DFT results

Compound	Space group	Theory	net magnetization [μB/atom]
Ba2PbTiO6	Fm-3m	r²SCAN+rVV10	0.0
(CH4)12(CSe2)	C2	r²SCAN+rVV10	0.0
MnFeTi2O6	P1	r²SCAN+U	0.0
Co2Cr3O12	R-3	r2SCAN	0.0
BaCa2H5F	P321	r2SCAN	0.0
Ni2TiO4	Fd-3m	r²SCAN+U+rVV10	0.6
RbY7Te20	P-1	r²SCAN+rVV10	0.0
LiCuO2	I41/amd	r²SCAN+U+rVV10	0.0
MoZn4In8Sn3Sb15Te	Pm	r²SCAN+rVV10	0.1
CsAlTa4Te4	Immm	r²SCAN+rVV10	0.0
Na2BiScTe4	P2/m	r²SCAN+rVV10	0.0
HfSnO4	Cmmm	r²SCAN+rVV10	0.0
Sr16Ti6IrNbO32	P1	r²SCANh	0.0
rubidium orthoborate	Cmcm	r2SCAN	0.0
WSi2N4	R-3m	r2SCAN	0.0
BeZnSi2P4	Pc	HSE06	0.0